Simulation summary

| crystal | symmetry | system | method | result | measured |
|---|---|---|---|---|---|
| Hf4BP3 | Pm-3m, #221 | at 4.5 GPa | HSE12s | N(E) within ~0.2 eV of EF 0.230 states/eV per atom | - |
| MnIn | P4/mmm, #123 | - | PBEsol | N(E) within ~0.2 eV of EF 0.645 states/eV per atom; average Fermi velocity 4.136 10⁵ m/s; spin polarization near the Fermi level -24.37 %; Voigt–Reuss–Hill shear modulus 55.74 GPa; E_VRH 140.4 GPa; elastic stiffness c11 190.5 GPa | - |
| Ag2InSbSe4 | I-4m2, #119 | - | MS-B86bl | N(E) within ~0.2 eV of EF 0.254 states/eV per atom | - |
| Nb2V3Mo | R-3m, #166 | on the lattice of Nb2Cr3Mo | OFR2 | N(E) within ~0.2 eV of EF 0.713 states/eV per atom | - |
| Sn6Al2PN | C2/m | - | PBEsol | N(E) within ~0.2 eV of EF 0.431 states/eV per atom | - |
| Zn3CuS4 | P-43m, #215 | +3% uniaxial strain along [111], other dimensions held | PBEsol | N(E) within ~0.2 eV of EF 0.596 states/eV per atom; energy difference ΔE with respect to the unstrained lattice 6.426 meV per atom; uniaxial stress (+ tensile, − compressive) 3.708 GPa | - |
| ZrCo5 | F-43m, #216 | - | PBEsol+SOC | N(E) within ~0.2 eV of EF 1.315 states/eV per atom; maximum local spin moment 1.657 Bohr magnetons; largest orbital moment magnitude on any atom 0.094 Bohr magnetons | - |
| Nb6C | P-31m | on the lattice of Zr6C | PBEsol | N(E) within ~0.2 eV of EF 1.214 states/eV per atom; elastic stiffness c11 -74.99 GPa; elastic stiffness c12 118.1 GPa; elastic stiffness c13 54.22 GPa; elastic stiffness c33 106.0 GPa; elastic stiffness c44 -0.98 GPa | - |
| Ti2Nb3Ru5 | P4/mmm, #123 | - | HISS | N(E) within ~0.2 eV of EF 0.453 states/eV per atom | - |
| TaRu3 | Pm-3m, #221 | - | MS-PBEl | N(E) within ~0.2 eV of EF 1.077 states/eV per atom; average Fermi velocity 4.937 10⁵ m/s | - |
| cubic perovskite SrVO3 | - | +1% uniaxial strain along [110] | PBEsol | N(E) within ~0.2 eV of EF 0.320 states/eV per atom; spin polarization near the Fermi level 10.48 %; energy difference ΔE with respect to the unstrained lattice 0.944 meV per atom; uniaxial stress (+ tensile, − compressive) 2.894 GPa | - |
| BaMoS3 | Pm-3m, #221 | - | HSE12 | N(E) within ~0.2 eV of EF 0.399 states/eV per atom | - |
| Sn3CdS4 | Pm-3m, #221 | -0.8% biaxial strain in the (001) plane | optB88-vdW | N(E) within ~0.2 eV of EF 0.148 states/eV per atom | - |
| Ag2SnSTe2 | P3m1 | - | r2SCAN-L | N(E) within ~0.2 eV of EF 0.648 states/eV per atom | - |
| Hf4Ru5Zn | P4/mmm, #123 | at 5 GPa | r2SCAN+SOC | N(E) within ~0.2 eV of EF 0.329 states/eV per atom | - |
| Ta3Os | Pm-3n, #223 | - | HSE06 | N(E) within ~0.2 eV of EF 0.451 states/eV per atom | - |
| SrCoPdO6 | P312, #149 | on the lattice of SrRhPdO6 | r2SCAN | N(E) within ~0.2 eV of EF 0.515 states/eV per atom; spin polarization near the Fermi level -99.63 %; maximum local spin moment 1.265 Bohr magnetons | - |
| 4H-Ag | P63/mmc | -1% uniaxial strain along [0001] | SCC-DFTB (tight binding) | N(E) within ~0.2 eV of EF 0.344 states/eV per atom; average Fermi velocity 11.47 10⁵ m/s | - |
| ZrTiPd2 | P4/mmm | - | LAK | N(E) within ~0.2 eV of EF 0.819 states/eV per atom; average Fermi velocity 4.076 10⁵ m/s | - |
| TiSi3NbC5 | P3m1 | -0.5% uniaxial strain along [0001] | r2SCAN | N(E) within ~0.2 eV of EF 0.298 states/eV per atom; energy difference ΔE with respect to the unstrained lattice 0.364 meV per atom; uniaxial stress (+ tensile, − compressive) -1.713 GPa | - |
| CoPdNi2Si4 | Pm, #6 | +3% biaxial strain in the (001) plane, other dimensions held | LAK | N(E) within ~0.2 eV of EF 0.260 states/eV per atom | - |
| Au5Al3 | Cmmm, #65 | - | r2SCAN+SOC | N(E) within ~0.2 eV of EF 0.212 states/eV per atom | - |
| WSi | P213, #198 | +1.5% uniaxial strain along [111] | TPSS | N(E) within ~0.2 eV of EF 0.586 states/eV per atom | - |
| LaTiNi2Ge2 | P-3m1, #164 | - | rVV10 | N(E) within ~0.2 eV of EF 0.656 states/eV per atom | - |
| Co4CuIn5 | P4/mmm | - | PBEsol+SOC | N(E) within ~0.2 eV of EF 0.568 states/eV per atom; maximum local spin moment 0.532 Bohr magnetons; largest orbital moment magnitude on any atom 0.043 Bohr magnetons | - |
| CoF3 | Pm-3m | - | r2SCAN | N(E) within ~0.2 eV of EF 0.708 states/eV per atom; average Fermi velocity 1.930 10⁵ m/s; spin polarization near the Fermi level -97.51 %; maximum local spin moment 3.284 Bohr magnetons | CoF3 (rhombohedral VF3 type, R-3c): ordered moment 4.4 μB (for Co, neutron diffraction) |
| Nb2SC MAX phase | P63/mmc, #194 | - | WC | N(E) within ~0.2 eV of EF 0.450 states/eV per atom | - |
| CoNi3Cu4 | P4mm, #99 | - | PBEsol | N(E) within ~0.2 eV of EF 0.889 states/eV per atom; spin polarization near the Fermi level -61.04 %; maximum local spin moment 1.631 Bohr magnetons | - |
| ordered Ta0.8Nb0.2W | P4/mmm, #123 | - | vdW-DF | N(E) within ~0.2 eV of EF 0.688 states/eV per atom | - |
| MgCu4Sn-type MgLaNi4 | - | - | LDA | N(E) within ~0.2 eV of EF 0.971 states/eV per atom | - |
| TiFeNiZn | F-43m | - | WC | N(E) within ~0.2 eV of EF 0.304 states/eV per atom; average Fermi velocity 2.842 10⁵ m/s | - |
| Ti3Co2RuSi3 | Cm, #8 | - | GAM | N(E) within ~0.2 eV of EF 0.711 states/eV per atom | - |